First-principles data

Task: estimate the r²SCAN result for tetragonal molybdenum nickel boride.
Answer: density 8.80 g/cm³, energy above competing phases 65 meV/atom, cohesive energy 6.10 eV/atom and states at Fermi level 0.39 per eV per atom
Measurements on Mo2NiB2 (Immm) find a density of 8.836 g/cm³.

Task: estimate the r²SCAN result for thallium niobium selenide (TlNbSe₃) [Cmc2₁].
Answer: density 6.39 g/cm³, energy above competing phases 54 meV/atom, cohesive energy 3.95 eV/atom and states at Fermi level 0.09 per eV per atom

Q: What does r²SCAN+rVV10 give for platinum disulfide (PtS₂) [Fd3̄m]?
A: The density is 7.04 g/cm³, the energy above competing phases is 12 meV/atom and the cohesive energy is 4.52 eV/atom.
Measurements on PtS2 (P-3m1) find a density of 7.85 g/cm³ (300 K) and a cohesive energy of 4.25 eV per atom (heats of formation).

Q: What does GGA-PBE give for potassium palladium phosphide (K₂PdP₂) [Cmcm]?
A: The density is 3.01 g/cm³, the energy above competing phases is -107 meV/atom and the cohesive energy is 3.03 eV/atom.
Experiment gives K2PdP2 (Cmcm) a density of 3.142 g/cm³ (K2PdAs2 type, X-ray).

Q: What does r²SCAN+U give for sodium iron vanadium oxide (NaFeVO₄) [Pc]?
A: The density is 3.77 g/cm³.

Task: estimate the r²SCAN result for the Ac-Au-Tl compound Ac₂AuTl [Fm3̄m] (spin-restricted).
Answer: density 10.94 g/cm³, cohesive energy 3.77 eV/atom and states at Fermi level 0.39 per eV per atom

Task: estimate the GGA-PBE result for SrBrCl [Pnma].
Answer: density 3.97 g/cm³, energy above competing phases 7 meV/atom and cohesive energy 3.81 eV/atom

Task: estimate the DFT-LDA result for the Sc-Au-Al compound ScAu₂Al [Fm3̄m].
Answer: density 11.54 g/cm³ and states at Fermi level 0.46 per eV per atom

Q: What does r²SCAN give for AgRe2O8 [P-1]?
A: The density is 5.21 g/cm³ and the cohesive energy is 5.11 eV/atom.

Q: What does GGA-PBE give for the Li-Gd-Zn compound LiGd₄Zn [P4/mmm]?
A: The density is 6.95 g/cm³, the energy above competing phases is 43 meV/atom, the cohesive energy is 2.98 eV/atom and the states at Fermi level is 1.12 per eV per atom.

Task: estimate the r²SCAN+rVV10 result for WICl [P-1].
Answer: density 6.95 g/cm³, energy above competing phases 43 meV/atom and cohesive energy 4.28 eV/atom

Q: What does GGA-PBE give for BeMnSiO4 [I-4]?
A: The density is 3.38 g/cm³ and the cohesive energy is 5.87 eV/atom.

Q: What does HSE give for lithium calcium americium hydride (Li₂CaAmH₆) [Fm3̄m]?
A: The density is 5.13 g/cm³.

Task: estimate the r²SCAN result for strontium mercury fluoride (SrHgF₄) [I4₁/amd].
Answer: density 6.63 g/cm³ and cohesive energy 3.88 eV/atom

Task: estimate the r²SCAN+rVV10 result for NaYSi₂O₄(OH)₄ [I4̄].
Answer: density 3.38 g/cm³ and cohesive energy 5.33 eV/atom

Task: estimate the r²SCAN result for lithium beryllium antimonide (LiBeSb) [P6₃mc].
Answer: density 4.49 g/cm³ and energy above competing phases 14 meV/atom

Task: estimate the r²SCAN result for IrSbAs [P2₁/c].
Answer: density 10.81 g/cm³, energy above competing phases -30 meV/atom and cohesive energy 4.70 eV/atom
When it is measured, the density is 11.04 g/cm³ (arsenopyrite, 298 K).

Task: estimate the r²SCAN+U+rVV10 result for CsCrF4 [C2/c].
Answer: density 3.78 g/cm³ and energy above competing phases 45 meV/atom

Q: What does r²SCAN+rVV10 give for lanthanum platinum arsenide (LaPtAs) [P6₃/mmc]?
A: The density is 10.16 g/cm³, the energy above competing phases is -61 meV/atom, the cohesive energy is 5.93 eV/atom and the states at Fermi level is 0.19 per eV per atom.

Task: estimate the r²SCAN result for Li5Mg4SiAs3 [P-42m].
Answer: density 2.64 g/cm³ and cohesive energy 2.83 eV/atom

Q: What does r²SCAN give for zinc rhodium fluoride (ZnRhF₇) [Imma]?
A: The density is 3.82 g/cm³, the energy above competing phases is -6 meV/atom and the cohesive energy is 3.35 eV/atom.

Task: estimate the r²SCAN result for sodium chromium fluoride (NaCr₂F₆) [Pmn2₁].
Answer: density 3.51 g/cm³, energy above competing phases 39 meV/atom, cohesive energy 4.44 eV/atom and states at Fermi level 0.25 per eV per atom

Task: estimate the r²SCAN+rVV10 result for CsBrF [I4/mmm].
Answer: density 4.31 g/cm³, energy above competing phases -20 meV/atom and cohesive energy 3.05 eV/atom

Q: What does r²SCAN+rVV10 give for Cs₂CrS₂F₄ [C2/m]?
A: The density is 3.66 g/cm³, the energy above competing phases is 125 meV/atom and the cohesive energy is 3.99 eV/atom.

Q: What does r²SCAN+rVV10 give for Cs₂PbFe(CN)₆ [Fm3̄m]?
A: The density is 3.23 g/cm³, the energy above competing phases is 108 meV/atom and the cohesive energy is 5.40 eV/atom.

Task: estimate the r²SCAN+U result for hafnium vanadium fluoride (HfVF₆) [R3̄].
Answer: density 4.43 g/cm³ and energy above competing phases -1 meV/atom

Q: What does r²SCAN+rVV10 give for manganese hafnium oxide (MnHfO₄) [P2/c]?
A: The density is 8.17 g/cm³, the energy above competing phases is 49 meV/atom and the cohesive energy is 6.51 eV/atom.

Q: What does r²SCAN+rVV10 give for lutetium silver telluride (LuAgTe₂) [P4̄2₁m]?
A: The density is 7.96 g/cm³, the energy above competing phases is 5 meV/atom and the cohesive energy is 4.19 eV/atom.
In the lab, LuAgTe2 (trigonal, CuScS2 type, P3m1) shows a density of 8.06 g/cm³ (X-ray).

Q: What does r²SCAN+rVV10 give for SrMgGeF₆ [Pmn2₁]?
A: The density is 3.94 g/cm³, the energy above competing phases is 72 meV/atom and the cohesive energy is 4.90 eV/atom.

Task: estimate the r²SCAN+U result for Cs3W2F9 [R3m].
Answer: density 5.63 g/cm³

Task: estimate the GGA-PBE result for the Sc-Au-In compound ScAu₂In [Fm3̄m].
Answer: density 11.71 g/cm³, energy above competing phases 8 meV/atom, cohesive energy 3.76 eV/atom and states at Fermi level 0.471 per eV per atom

Task: estimate the GGA-PBE result for IrTeBr [P3m1] (spin-restricted).
Answer: density 7.25 g/cm³ and cohesive energy 3.94 eV/atom